adsorbate-free Rh (111) facet, surface Rh atom (bonded to 9 Rh, and to Cl and Si of the adsorbate; 0.1 Å above the adsorbate-free surface's top heavy atom) beside the adsorbed product of the step SiCl4 → SiCl3* + Cl*, θ = 1.01 nm⁻² by r²SCAN ΔSCF on r²SCAN+rVV10 geometries (remark: its lab check passed, but had no case like this; the product may have lower forms) => core-level Rh 3d5/2 binding energy (from the Fermi level, calibrated to one measured line) 306.93 eV, core-level Rh 3d5/2 binding-energy shift (relative to the substrate's own line) -0.29 eV, initial-state part of the Rh 3d5/2 shift (relative to the substrate's own line) -0.36 eV, final-state (screening) part of the Rh 3d5/2 shift (relative to the substrate's own line) 0.07 eV